First-principles data

Within ωB97X-D3(BJ), the transition state of the gas-phase reaction Si(CH3)3(OCH3) + Si(OH)3(Si(OH)3) → Si(CH3)3(Si(OH)3) + Si(OH)3(OCH3) (singlet path; second reactant: a molecular model of an oxygen vacancy, which is an Si-Si bond; surface modeled: silica) is found to have a Si-O distance (forming bond) of 1.76 Å and a Si-O Mayer bond order (forming bond) of 0.73.

the first activated complex in the rupture of the Si–O linkage of Si(OH)2F-OSiH3 (cluster representing SiO2) by H2O with the participation of NH3 in the aqueous phase (3 further explicit waters, etchant at 1 mol/L, associative path; at this point: Si-O forms and H transfer) was studied in B3LYP-D4/C-PCM, where its Si-O distance (bond to the leaving group) equals 1.635 Å, its magnitude of the imaginary frequency equals 139 cm-1, its Si-O distance (forming bond) equals 2.233 Å and its angle between the forming bond and the bond to the leaving group equals 81 degrees.

the first transition state in the aqueous cleavage of the Si-O bond of Si(CH3)-O at a corner of the cage Si4O6, whose other corners bear H (a cluster model of a low-k organosilicate) by HF with H3O⁺ (3 further explicit waters, etchant at 1 mol/L, its parts already together, associative path; at this point: Si-F forms and 2 H transfers) was studied in B3LYP-D4/C-PCM, where its Si-O distance (bond to the leaving group) equals 1.731 Å, its magnitude of the imaginary frequency equals 227 cm-1, its Si-F distance (forming bond) equals 2.127 Å and its angle between the forming bond and the bond to the leaving group equals 178 degrees.

the second transition state in the aqueous cleavage of the Si-O bond of SiF3-OSiH3 (a cluster model of SiO2) by HF with acetic acid (3 further explicit waters, etchant at 1 mol/L, its parts already together, associative path; at this point: Si-O forms and 2 H transfers) was studied in B3LYP-D4/C-PCM, where its Si-O distance (bond to the leaving group) equals 1.741 Å, its magnitude of the imaginary frequency equals 731 cm-1, its Si-O distance (forming bond) equals 2.207 Å and its angle between the forming bond and the bond to the leaving group equals 83 degrees.

the second transition state in the aqueous cleavage of the Si-O bond of Si(C3H7)(OH)2-OSiH3 (a cluster model of a low-k film or a silane's monolayer) by water (helped by H3PO4) (3 further explicit waters, etchant at 1 mol/L, associative path; at this point: Si-O breaks and 2 H transfers) was studied in B3LYP-D4/C-PCM, where its Si-O distance (bond to the leaving group) equals 1.925 Å and its magnitude of the imaginary frequency equals 275 cm-1.

IM2 (aqueous Si–O cleavage by H2F3⁻, Si(OH)F2-OSiH3 cluster model of SiO2) (3 further explicit waters, etchant at 1 mol/L, associative path; at this point: adduct) was studied in B3LYP-D4/C-PCM, where its Si-O distance (bond to the leaving group) equals 1.658 Å.

the fifth transition state in the aqueous cleavage of the Si-O bond of Si(OH)3-OGa(OH)2(H2O) (a cluster model of a silicate of Ga) by HF with H3O⁺ (3 further explicit waters, etchant at 1 mol/L, its parts already together, associative path; at this point: Si-O breaks) was studied in B3LYP-D4/C-PCM, where its Si-O distance (bond to the leaving group) equals 2.305 Å and its magnitude of the imaginary frequency equals 134 cm-1.

the third transition state in the aqueous cleavage of the Si-O bond of SiH2(OH)-OSiH3 (a cluster model of hydrogen silsesquioxane) by HF with H3O⁺ (3 further explicit waters, etchant at 1 mol/L, its parts already together, associative path; at this point: H transfer) was studied in B3LYP-D4/C-PCM, where its Si-O distance (bond to the leaving group) equals 1.869 Å and its magnitude of the imaginary frequency equals 293 cm-1.